First-principles data

## hydroxylated monoclinic HfO2(-111), with 2.3 terminal OH and 2.3 bridging OH per nm², after adsorbing 1.5 HF per nm², reaction HF(g) → HF(surface, split or whole), 1.31 nm² cell
RPBE//r²SCAN+rVV10 results
remark: not checked against measurements
mean reaction energy between zero coverage and this coverage: -1.30 eV
mean reaction energy between 0.8 nm⁻² and this coverage: -1.09 eV

## OH/NH-terminated β-Si3N4(0001) (6.0/6.0 per nm²) after swapping 6.0 OH per nm² for Cl, reaction OH(surface) + 1/2 Cl2(g) → Cl(surface) + 1/2 O2(g) + 1/2 H2(g), 1.50 nm² cell
RPBE//r²SCAN+rVV10 results
remark: not checked against measurements; the starting surface has a lower form
mean reaction energy between zero coverage and this coverage: 1.70 eV

## InP(110) surface carrying 1.4 adsorbed fluorine atoms per nm², with no adsorbates beforehand, reaction F(g) → F(surface), 1.47 nm² cell
HSE06//r²SCAN+rVV10 results
remark: r2SCAN+rVV10 missed its lab check on metals
mean reaction energy between zero coverage and this coverage: -3.78 eV

## F/Cu(110) with 1.4 F atoms nm⁻² adsorbed on the originally clean surface, reaction 1/2 F2(g) → F(surface), 0.72 nm² cell
r²SCAN+rVV10 results
remark: this method missed its lab check
mean reaction energy between zero coverage and this coverage: -3.47 eV

## Si0.5Ge0.5(100), with OH on each dimer's Si and H on its Ge, on alternate sides of the row, after replacing 0.8 OH per nm² by Cl, reaction OH(surface) + HCl(g) → Cl(surface) + H2O(g), 1.23 nm² cell
RPBE//r²SCAN+rVV10 results
remark: r2SCAN+rVV10 missed its lab check on metals; one random arrangement of the alloy
mean reaction energy between zero coverage and this coverage: -0.25 eV

## Cl/Al(111) with 14.5 Cl atoms nm⁻² adsorbed on the originally clean surface, reaction Cl(g) → Cl(surface), 0.83 nm² cell
r²SCAN+rVV10 results
remark: this method missed its lab check; a rebuilt layer, which a real surface needn't reach
mean reaction energy between zero coverage and this coverage: -3.63 eV

## Si(111) with top-site H termination (one H per top Si atom) and 2.6 I per nm² substituted for H, reaction H(surface) + 1/2 I2(g) → I(surface) + 1/2 H2(g), 1.15 nm² cell
rev-vdW-DF2//r²SCAN+rVV10 results
remark: r2SCAN+rVV10 missed its lab check on metals
mean reaction energy between zero coverage and this coverage: -1.01 eV

## initially clean α-Al2O3(0001) surface with 2.9 O atoms per nm² each replaced by 2 Cl, reaction O(surface) + 2 HCl(g) → 2 Cl(surface) + H2O(g), 1.37 nm² cell
RPA@PBEsol//r²SCAN+rVV10 results
remark: not checked against measurements
mean reaction energy between zero coverage and this coverage: -1.31 eV

## initially bare Ge(100), with buckled dimers (p(2×2)), after adsorbing 3.1 Br per nm², reaction HBr(g) → Br(surface) + 1/2 H2(g), 1.28 nm² cell
HSE06//r²SCAN+rVV10 results
remark: r2SCAN+rVV10 missed its lab check on metals
mean reaction energy between zero coverage and this coverage: -1.28 eV

## surface formed by adsorbing HBr on bare AlN(10-10) at an areal density of 9.7 nm⁻², reaction HBr(g) → HBr(surface, split or whole), 0.93 nm² cell
HSE06//r²SCAN+rVV10 results
remark: not checked against measurements; a rebuilt layer, which a real surface needn't reach
mean reaction energy between zero coverage and this coverage: -2.06 eV
mean reaction energy between 6.5 nm⁻² and this coverage: -0.62 eV

## NiAl(110) surface carrying 13.0 adsorbed iodine atoms per nm², with no adsorbates beforehand, reaction I(g) → I(surface), 0.92 nm² cell
RPBE//r²SCAN+rVV10 results
remark: r2SCAN+rVV10 missed its lab check; a rebuilt layer, which a real surface needn't reach
mean reaction energy between zero coverage and this coverage: -1.32 eV

## HBr-covered rutile TiO2(110) (2.6 HBr/nm², initially bare), reaction HBr(g) → HBr(surface, split or whole), 1.15 nm² cell
HSE06//r²SCAN+rVV10 results
remark: not checked against measurements; sensitive to the slab's thickness
mean reaction energy between zero coverage and this coverage: -1.07 eV
mean reaction energy between 1.7 nm⁻² and this coverage: -0.79 eV